First-principles data

vdW-DF3-opt2 gives Au2HgSiTe4 [I-42m] a mean atomic volume of 31.5 Å3/atom. HSEsol predicts that InPd2Sr [P6_3/mmc] ([11-20] axis strained uniaxially by +0.5%) has a mean atomic volume of 23.1 Å3/atom.